First-principles data

With r2SCAN, we obtain for substitutional Be solute on the Zr site at the (0001) deformation fault (I2) in zirconium (space group P6_3/mmc, #194) (remark: this method missed its lab check) a change in fault energy per 1% of sites, estimated for a dilute random solid solution of -10.1 mJ/m².
With PBE0-D3(BJ)//ωB97X-D3(BJ), we obtain for the gas-phase dissociative ionization e⁻ + AlMe2(OCH2CF3) → AlMe(OCH2CF3)⁺ (rearranged) + CH3 + 2 e⁻ (remark: not checked against measurements) a thermochemical threshold Eth(0 K) of 9.58 eV.
Calculations on gaseous BCl(PH3) (name: chloro(phosphine)boron) with r²SCAN-D4//ωB97X-D3(BJ) (remark: a ground state's spin is unsure; the neutral has a lower form) yield an electronic energy of the triplet state with respect to the singlet state of -0.23 eV.
With LAK with a full core hole on r²SCAN geometries, we obtain for a hydroxyl's O at interstitial H (charge +1) in amorphous ternary oxide containing indium and zinc in a mole ratio of 1 to 1 (remark: such values missed their lab check; a learned potential made the glass; some sites aren't minima in HSE06; most sites include a lasting rearrangement of the glass) a defect-induced shift of the O K-edge XAS onset for the same atom (highest of 15 sites) of 2.22 eV, a 1σ width of the distribution of O K-edge absorption onset shifts over 15 sites of 0.33 eV, a site-averaged O K-edge onset shift ΔE_onset for O bonded to 2 In and 1 Zn (5 sites, relative to the same atom in the defect-free cell) of 1.85 eV, a shift of the onset of the O K-edge absorption (relative to the same atom without the defect, mean over the 4 sites where it's bonded to 3 In) of 1.82 eV, a site-averaged O K-edge onset shift ΔE_onset for O bonded to 1 In and 2 Zn (3 sites, relative to the same atom in the defect-free cell) of 1.92 eV and a shift of the onset of the O K-edge absorption (relative to the same atom without the defect, mean over the 3 sites where it's bonded to 3 Zn) of 1.78 eV.
With RPBE on rescaled r²SCAN geometries, we obtain for interstitial S in Pd (space group Fm-3m) (most stable site, S next to 6 Pd, S taken from H2S with release of H2) (remark: not checked against measurements; run without spin, though r2SCAN would give the crystal moments) a solution energy E_sol excluding zero-point energy of 0.57 eV and a ΔE_sol (with r2SCAN ZPE correction) of 0.52 eV.
With PBE0-D3(BJ)//ωB97X-D3(BJ), we obtain for SiClBr2 → SiClBr + Br (gas phase) (remark: not checked against measurements) a BDE at 0 K of 2.35 eV.
With ωB97M-V//ωB97X-D3(BJ), we obtain for the gas-phase ion-pair formation e⁻ + MoH2Cl4 → MoH2Cl3⁺ (rearranged) + Cl⁻ + e⁻ (remark: not checked against measurements; the neutral has a lower form) a thermochemical threshold Eth(0 K) of 6.58 eV.
With r²SCAN+rVV10, we obtain for polar orthorhombic (Pca21) ZrO2 with Fe on 6.25% of the cation sites and compensating vacancies on 1.56% of the O sites (stress-free, one quasi-random Zr30Fe2O63 cell) (remark: not checked against measurements) a BH of 205 GPa and a VRH shear modulus of 96 GPa.
Calculations on substitutional defect Mn_Zr in an unsupported 1T-ZrSe2 sheet one monolayer thick with HSE06 yield a stable charge state at midgap Fermi level of -1 e, a maximum stable charge state of 0.00 e and a most negative thermodynamically stable charge of -2 e.
Calculations on the gas-phase dissociative ionization e⁻ + SbHMe2 → SbMe2 + H⁺ + 2 e⁻ with ωB97M-V//ωB97X-D3(BJ) (remark: not checked against measurements) yield a thermochemical threshold Eth(0 K) of 16.24 eV.
Calculations on the pre-abstraction complex for SnCl2 + H → SnCl + HCl (gas phase) (doublet) with ωB97M-V//ωB97X-D3(BJ) (remark: not checked against measurements) yield an enthalpy relative to the separated reactants at 298 K of -105.7 kJ/mol.
Calculations on the reaction [C2H5O]* + Ru(dmbd)(CO)3 → [C2H5O]Ru(dmbd)(CO)2* + CO (Ru(dmbd)(CO)3 = tricarbonyl(2,3-dimethylbutadiene)ruthenium) at a full inhibitor layer of ethanol (bound by EtOH → C2H5O* + ½ H2; 5.7 per nm²) on Ru (0001), bare (1.57 nm² cell) with r²SCAN+rVV10 (remark: a spectator ligand has slipped on or left its metal; an unconfirmed saddle) yield a q_Bader of the reacting O atom at the transition state of -1.13 e, a q_Bader of the reacting Ru atom at the transition state of 0.86 e and a q_Bader of the reacting C atom at the transition state of 1.18 e.